First-principles data

(CH₃)₃CNH(ads) → (CH₃)₃CN(ads) + H(ads) on Si-terminated Mo₅Si₃(110) / optB88-vdW//rev-vdW-DF2 (remark: the same calculation in rev-vdW-DF2 missed its lab check) / activation energy from the adsorbed reactant: 1.24 eV
CH₂CH₂I* → CH₂ICH* + H* on Mo(110) / r2SCAN+rVV10//rev-vdW-DF2 (remark: the same calculation in rev-vdW-DF2 missed its lab check; a reactant or product has no intact minimum) / activation energy from the adsorbed reactant: 0.51 eV